We ran r2SCAN meta-GGA on PdCs2H6 (space group Fm-3m) and found that its formation enthalpy is -0.29 eV atom⁻¹. We ran DFT-LDA on Ni5Ti (space group Cmmm) and found that its DOS within ~0.2 eV of EF is 1.048 states/eV per atom. We ran r2SCAN meta-GGA on GaInFeSe4 (space group I-4) and found that its largest atomic spin magnetic moment is 3.364 μ_B. We ran DFT (PBEsol) on Ca2YZn3 (space group P4/mmm) and found that its average volume per atom is 22.9 A^3/atom.